We ran r2SCAN+D3(BJ) on Pd$_3$Pt$_3$Ti$_2$ in P6$_3$/mmc and found that its D(E) averaged from about 0.4 eV below to about 0.4 eV above E$_F$ is 0.352 states/eV per atom. When a neutral copper-on-aluminum antisite defect (CuAl) (site 2 of 3) in Al$_5$Cu in P$\bar{6}$m2 (supercell of 24 atoms) is calculated with GAM, the D(E) averaged from about 0.4 eV below to about 0.4 eV above E$_F$ is 0.379 states/eV per atom. When Ga$_5$Co$_2$La in Immm is calculated with SOGGA, the D(E) averaged from about 0.4 eV below to about 0.4 eV above E$_F$ is 0.549 states/eV per atom. When the neutral carbon self-interstitial (C$_\text{i}$) in Cr$_2$W$_2$CN$_3$ in P$\bar{6}$m2 (supercell of 32 atoms) is calculated with DFT-r2SCAN, the D(E) averaged from about 0.4 eV below to about 0.4 eV above E$_F$ is 0.567 states/eV per atom. We ran mBEEF on PtRu$_5$ in P$\bar{6}$2m and found that its D(E) averaged from about 0.4 eV below to about 0.4 eV above E$_F$ is 0.897 states/eV per atom. We ran SOGGA11 on Zr$_3$Hf$_4$C$_3$N$_4$ in Cm and found that its D(E) averaged from about 0.4 eV below to about 0.4 eV above E$_F$ is 0.241 states/eV per atom. When a lanthanum substitutional on strontium (LaSr) (4-fold site) in Sr$_5$Ge$_3$ in I4/mcm (5% La substitution) is calculated with TM (remark: doubtful: the average over energy may be far from the value at the Fermi level itself, and can even change the other way), the D(E) averaged from about 0.4 eV below to about 0.4 eV above E$_F$ is 0.436 states/eV per atom. We ran DFT-PBEsol on Zn substituting for As in Zr5Pb3As in P63/mcm (1 in 4) and found that its D(E) averaged from about 0.4 eV below to about 0.4 eV above E$_F$ is 0.566 states/eV per atom. We ran DFT-r2SCAN on manganese aluminum in Pm$\bar{3}$m and found that its D(E) averaged from about 0.4 eV below to about 0.4 eV above E$_F$ is 0.511 states/eV per atom, its spin polarisation of the electronic states near the Fermi level is -38.32 % and its maximum atom-resolved spin moment is 3.373 Bohr magnetons. Measurements on MnAl (τ, P4/mmm) find an ordered moment of 1.94 μB (for Mn). When a potassium substitutional on barium (KBa) in Ga$_2$Pt$_2$Ba in I4/mmm (substitution level 1/5) is calculated with DFT-r2SCAN, the D(E) averaged from about 0.4 eV below to about 0.4 eV above E$_F$ is 0.489 states/eV per atom. When a selenium substitutional on phosphorus (SeP) in Ru$_2$CeP$_2$ in I4/mmm (substitution level 1/10) is calculated with DFT-r2SCAN (remark: doubtful), the D(E) averaged from about 0.4 eV below to about 0.4 eV above E$_F$ is 1.393 states/eV per atom. When a neutral germanium vacancy (VGe) (site 2 of 3) in ordered Sn$_{0.125}$Ge$_{0.875}$ in R3 (supercell of 32 atoms) is calculated with DFT-r2SCAN, the D(E) averaged from about 0.4 eV below to about 0.4 eV above E$_F$ is 0.241 states/eV per atom. We ran r2SCAN+rVV10 on a sodium substitutional on calcium (NaCa) (site 1 of 2) in MnCa$_3$N$_4$ in Pmn2$_1$ (substitution level 1/12) and found that its D(E) averaged from about 0.4 eV below to about 0.4 eV above E$_F$ is 0.263 states/eV per atom, its spin polarisation of the electronic states near the Fermi level is 92.92 %, its total magnetic moment per cell is 3 Bohr magnetons and its maximum atom-resolved spin moment is 0.819 Bohr magnetons. We ran BLYP on an indium substitutional on palladium (InPd) (next to 8 Ag and 4 Pd) in Ag$_5$Pd$_4$ in C2/m (substitution level 1/16) and found that its D(E) averaged from about 0.4 eV below to about 0.4 eV above E$_F$ is 0.356 states/eV per atom. We ran TM on AuPd$_5$Mg$_2$Ca$_4$As$_8$ in Amm2 (pair in the close arrangement) and found that its D(E) averaged from about 0.4 eV below to about 0.4 eV above E$_F$ is 0.350 states/eV per atom. We ran DFT-HSE06 on a cobalt substitutional on rhodium (CoRh) in RhY$_4$ in I$\bar{4}$2d (substitution level 1/6) (remark: doubtful) and found that its D(E) averaged from about 0.4 eV below to about 0.4 eV above E$_F$ is 0.768 states/eV per atom, its spin polarisation of the electronic states near the Fermi level is 7.83 %, its total magnetic moment per cell is 5.525 Bohr magnetons and its maximum atom-resolved spin moment is 1.056 Bohr magnetons. When a neutral calcium vacancy (VCa) (site 3 of 4) in Sn$_2$Ca$_7$GeN$_2$ in Cmmm (supercell of 24 atoms) is calculated with DFT-PBEsol, the D(E) averaged from about 0.4 eV below to about 0.4 eV above E$_F$ is 0.420 states/eV per atom. We ran HSEsol on Cu substituting for Ti (12-fold site) in Ti5Te4 in I4/m (1 in 15) and found that its D(E) averaged from about 0.4 eV below to about 0.4 eV above E$_F$ is 0.490 states/eV per atom. When HfTaV2S8 in P2/m is calculated with rev-vdW-DF2, the D(E) averaged from about 0.4 eV below to about 0.4 eV above E$_F$ is 0.548 states/eV per atom, the spin polarisation of the electronic states near the Fermi level is 43.92 % and the maximum atom-resolved spin moment is 1.041 Bohr magnetons. When a neutral arsenic vacancy (VAs) in ZnNiAs in F$\bar{4}$3m (supercell of 24 atoms) is calculated with DFT-HSE06, the D(E) averaged from about 0.4 eV below to about 0.4 eV above E$_F$ is 0.340 states/eV per atom. When Cd substituting for Al (next to 6 Al, 3 Co, 4 Rh and 1 Ru) in RuRh2Co2Al5 in Cm (1 in 15) is calculated with rVV10, the D(E) averaged from about 0.4 eV below to about 0.4 eV above E$_F$ is 0.296 states/eV per atom. We ran DFT-r2SCAN on Bi substituting for Ge (next to 4 Ge, 1 Nb, 5 Si and 4 Ti) in Ti3NbGe5Si3 in P2 (1 in 15) and found that its D(E) averaged from about 0.4 eV below to about 0.4 eV above E$_F$ is 0.313 states/eV per atom. We ran HSE06+D3(BJ) on ZrHf$_2$SeTe$_5$ in P3m1 and found that its D(E) averaged from about 0.4 eV below to about 0.4 eV above E$_F$ is 0.123 states/eV per atom. We ran r2SCAN+D3(BJ)-ATM on a neutral phosphorus vacancy (VP) in CuZr$_2$P in Amm2 (supercell of 28 atoms) and found that its D(E) averaged from about 0.4 eV below to about 0.4 eV above E$_F$ is 0.697 states/eV per atom.